| formula | space group | functional | remark | ΔH_mix relative to Li₂ClI (I4̄2d) and Na₂ClI (I4̄2d) [meV atom⁻¹] |
|---|---|---|---|---|
| LiNaClI | No. 9 | r2SCAN+D3(BJ) | doubtful: it includes the strain energy of another functional's geometry | -4.903 |